First-principles data

HSE06 gives CeSr2O4 (Pbam) a calculated band gap of 4.28 eV.

r2SCAN+rVV10 gives PdLaSb2 (P4/nmm) a shear modulus of 30 GPa and a Young's modulus of 80 GPa.

r2SCAN predicts that FeNiP (Pnma) has a volume of 11.1 Å³/atom.

the study of doping limits (r2SCAN+rVV10, against HSE06's band edges) gives BiTeCl (P63mc) a n-type doping limit below the conduction-band bottom of 0.10 eV and a p-type doping limit above the valence-band top of 0.31 eV.

r2SCAN+rVV10 predicts that Ga2BaSe2S2 (Cccm) has a shear modulus of 19 GPa and a Young's modulus of 47 GPa.

r2SCAN predicts that 6H-Ir2ScBa3O9 has a shear modulus of 64 GPa and a Young's modulus of 168 GPa.

r2SCAN gives the In2Eu2Ca2N (001) surface (I41/amd) a work function of 3.22 eV.

r2SCAN predicts that Ir6Y2B (Fm-3m) has a volume of 15.3 Å³/atom.

r2SCAN predicts that Al4CoLa (Pmma) (remark: metallic, and in good metals electrons carry most of the heat) has an electronic thermal conductivity by Wiedemann Franz at 300 K of 12.00 W/(m K), a Debye mean of the sound speeds of 4.10 km/s, a highest sound speed in any direction of 6.78 km/s, a lowest sound speed in any direction of 3.24 km/s, an acoustic impedance of a polycrystal of 28.8 MRayl and a least lattice thermal conductivity at 300 K by Cahill's model of 0.96 W/(m K).

r2SCAN gives cubic antiperovskite InMn3N a volume of 13.8 Å³/atom.

r2SCAN gives Mn4FeC2 (C2) a net moment of 0.50 μB/atom.

r2SCAN+rVV10 predicts that As2Te2Se (R-3m) has an energy of formation of -0.05 eV/atom.

r2SCAN predicts that Cd2K2O3 (P21/c) has a density of 4.58 g/cm³, an energy above competing phases of -1 meV/atom and a cohesive energy of 3.04 eV/atom.

r2SCAN+rVV10 gives BiAlB2O6 (C2) a shear modulus of 26 GPa and a Young's modulus of 62 GPa.

HSE06 gives ScLiB2O5 (P-1) a calculated least direct gap of 5.91 eV, a density of 2.70 g/cm³ and an energy above competing phases of 80 meV/atom.

r2SCAN gives AlBeB (F-43m) a density of 2.56 g/cm³, an energy above competing phases of -31 meV/atom and a states at Fermi level of 0.01 per eV per atom.